Calculated properties

Compound & Symmetry & Case & Theory & Remark & Energy of formation [eV] \\
\hline
Al$_{2}$PAs & C2/m, #12 & neutral aluminum vacancy (next to 2 Al, 2 As and 4 P), 32-atom cell, from the pure elements & DFT (PBEsol) & doubtful & 1.74 \\
InGa$_{3}$Al$_{4}$As$_{8}$ & C2, #5 & neutral gallium vacancy (site 2 of 2), 32-atom cell, from the pure elements & DFT (PBEsol) & - & 3.25 \\
InGa$_{3}$P$_{3}$Sb & Pmm2, #25 & neutral indium vacancy, 32-atom cell, from the pure elements & PET-OMAD-S (machine-learned potential) & - & 1.19 \\
Ta$_{6}$CoSn$_{2}$ & P31m, #157 & neutral interstitial hydrogen, 27-atom cell, from the pure elements & r²SCAN+SOC & doubtful: it includes the strain energy of another functional's geometry & -0.02 \\
TiCu$_{3}$O$_{4}$ & P2/m, #10 & neutral copper vacancy (site 3 of 3), 32-atom cell, from the pure elements & MACE-MPA-0+D3(BJ) (machine-learned potential) & - & 0.14 \\
La$_{2}$ScGe$_{2}$ & P4/mbm, #127 & neutral interstitial lanthanum, 30-atom cell, from the pure elements & vdW-DF3-opt2 & doubtful: it includes the strain energy of another functional's geometry & 2.85 \\
CdZn$_{4}$Se$_{4}$Te & Cm, #8 & neutral interstitial lithium, 30-atom cell, from the pure elements & DFT (PBEsol) & - & -0.03 \\
Hf$_{2}$TiC$_{3}$ & P-3m1, #164 & neutral hafnium-on-titanium antisite, 48-atom cell, from the pure elements & BEEF-vdW & doubtful: it includes the strain energy of another functional's geometry & -0.27 \\
CaB$_{2}$S$_{4}$ & Cc, #9 & neutral calcium vacancy, 42-atom cell, from the pure elements & DFT-LDA & doubtful: it includes the strain energy of another functional's geometry & 6.38 \\
D019 Co$_{3}$Pt & P6$_{3}$/mmc, #194 & neutral cobalt vacancy, 24-atom cell, Pt-rich & r2SCAN meta-GGA & - & 1.63 \\
TaNbWAl$_{9}$ & Fmm2, #42 & neutral tungsten-on-aluminum antisite (next to 8 Al, 2 Nb and 2 Ta), 36-atom cell, from the pure elements & HSE06 hybrid DFT & doubtful: it includes the strain energy of another functional's geometry & 2.02 \\
HfTeHI & R3m, #160 & neutral iodine vacancy, 28-atom cell, from the pure elements & r²SCAN+D3(BJ)-ATM & - & 2.97 \\
Al$_{6}$PAs$_{3}$Sb$_{2}$ & P3m1, #156 & neutral antimony vacancy (site 1 of 2), 48-atom cell, from the pure elements & MACE-MPA-0 (machine-learned potential) & - & 2.40 \\
Hf$_{3}$VFe$_{8}$ & R3m, #160 & neutral vanadium-on-hafnium antisite (next to 12 Fe and 4 Hf), 36-atom cell, from the pure elements & r2SCAN meta-GGA & doubtful & 0.90 \\
Na$_{2}$MnSiO$_{4}$ & Pc, #7 & neutral oxygen vacancy (site 2 of 4), 32-atom cell, from the pure elements & r²SCAN+rVV10 & doubtful: it includes the strain energy of another functional's geometry & 5.77 \\
LuAl$_{3}$C$_{3}$ & P6$_{3}$/mmc, #194 & neutral lutetium vacancy, 56-atom cell, from the pure elements & SCAN+rVV10 & doubtful: it includes the strain energy of another functional's geometry & 6.70 \\